the reaction H₂* → 2 H* on Si-terminated tetragonal MoSi₂(112) precovered with 8.1 Cl per nm² (1.24 nm² cell) was studied in rev-vdW-DF2 (remark: the layer has a lower arrangement that the search missed; the surface itself rearranges; counts from the reactant's rearranged layer; may include a further rebuilding of the surface; DFT didn't follow the whole path), where its H-H distance in the transition state (breaking bond) equals 0.77 Å, its magnitude of the transition state's imaginary frequency (rigid slab) equals 365 cm-1, its net Bader charge on the adsorbate in the transition state equals -0.01 e and its zero-point correction to the forward barrier equals 0.05 eV. Within rev-vdW-DF2, H₂* → 2 H* on Si-terminated NiSi₂(111) at 9.5 Cl nm⁻² precoverage (1.15 nm² cell) (remark: the surface itself rearranges; DFT didn't follow the whole path) is found to have a H-H distance in the transition state (breaking bond) of 1.14 Å, a magnitude of the transition state's imaginary frequency (rigid slab) of 754 cm-1, a net Bader charge on the adsorbate in the transition state of -0.20 e and a zero-point correction to the forward barrier of 0.02 eV.